Simulation summary

We ran LAK on r2SCAN geometries on an H atom (of a hydroxyl; nearest O at 0.985 and 1.80 Å; its O has Zn at 1.93 Å (which has 4 O), Zn at 1.96 Å (4 O)) at interstitial H (charge -1; as a hydroxyl; nearest metals Zn at 2.4 Å, In at 2.5 Å, Zn at 2.6 Å, Zn at 3.0 Å and In at 3.0 Å) in amorphous mixed oxide of indium, gallium and zinc in the atomic proportions 2:1:2 (remark: such values missed their lab check, which had only other elements; a learned potential made the glass; it may ionize in a larger cell; metals trap two of the electrons, and in HSE06 such forms are almost never as stable as charge +1; includes a lasting rearrangement of the glass) and found that its nuclear quadrupole coupling constant C_Q of ²H is 0.231 MHz and its EFG tensor asymmetry is 0.07.
We ran HSE06+D3(BJ)//r2SCAN+rVV10 on a single Ag adatom on monolayer 1T-PtS2 (remark: the same calculation in r2SCAN+rVV10 missed its lab check on metal adatoms) and found that its energy change on adsorbing an isolated atom on the surface (negative if bound) is -1.243 eV.
When Si replacing Zr adjacent to Si replacing Zr in baddeleyite (ZrO2) (charge state 0) is calculated with r2SCAN, the Bader charge on a single O atom at 0.8 Å from the defect centre is -1.58 e, the Bader charge on a single O atom at 1.9 Å from the defect centre is -1.49 e, the Bader charge on a single O atom at 2.1 Å from the defect centre is -1.46 e, the Bader charge on a single O atom at 2.4 Å from the defect centre is -1.46 e, the Bader charge on a single O atom at 2.5 Å from the defect centre is -1.50 e and the Bader charge on a single O atom at 2.6 Å from the defect centre is -1.43 e.
We ran r2SCAN on Pb replacing Al in Al7BN8 (Cm) (alloy with ordered site occupancy, 4b crystallographic site with 4 adjacent nitrogen atoms, 1.90 Å away on average) and found that its distance between Pb and its nearest neighbor N in the +1 charge state is 2.07 Å, its Pb displacement from the ideal lattice site, charge state +1 is 0.04 Å, its distance between Pb and its nearest neighbor N in the 0 charge state is 2.15 Å, its Pb displacement from the ideal lattice site, charge state 0 is 0.13 Å, its distance between Pb and its nearest neighbor N in the -1 charge state is 2.19 Å and its Pb displacement from the ideal lattice site, charge state -1 is 0.13 Å.
When the band of the umbrella of CH3 bonded to Si (3 modes per cell) at the reacting site after the step SiMe3(NMe2) → SiMe3* + NMe2* on adsorbate-free Cu(110) (supercell cross-section 1.1 nm²) is calculated with r2SCAN+rVV10 (remark: such values missed their lab check in r2SCAN+rVV10; the product may have lower forms), the intensity-weighted band center in the harmonic approximation is 1241 cm-1 and the harmonic wavenumber ν̃ of the deuterated analogue (D instead of H) is 971 cm-1.
We ran rev-vdW-DF2 on the band of the torsion of OH bonded to Si (one mode per cell) at the reacting site after the step O-H* + HfCp2Cl2 → O-Hf(C5H5)2Cl* + HCl on hydroxylated α-cristobalite SiO2(101) (single silanols, 4.9 OH/nm²) (supercell cross-section 1.6 nm²) (remark: not checked against measurements; the product may have lower forms; less sure, as it couples to atoms that were held) and found that its infrared intensity per cell for polarization perpendicular to the surface is 0.5 km/mol.
When an O atom (bonded to 1 Ga and 3 Zn; 3.26 Å from the defect) at interstitial H (charge +1; as a hydroxyl; nearest metals In at 2.7 Å, In at 2.8 Å, Zn at 2.8 Å, Zn at 2.8 Å and Ga at 3.1 Å) in amorphous In-Ga-Zn oxide (In:Ga:Zn = 2:1:3) is calculated with r2SCAN (remark: not checked against measurements; a learned potential made the glass; includes a lasting rearrangement of the glass; without the cell's charged background, about 0.2 eV higher per unit of positive charge; with the core hole its sign may differ), the initial-state O 1s binding energy relative to the average for oxygen in the defect-free film is 0.28 eV and the initial-state ΔBE(O 1s) vs. the same atom without the defect is 0.07 eV.
When a single Mg atom adsorbed on Os(0001) is calculated with r2SCAN+rVV10 (remark: this method missed its lab check on metal adatoms), the energy change on adsorbing an isolated atom on the surface (negative if bound) is -2.869 eV.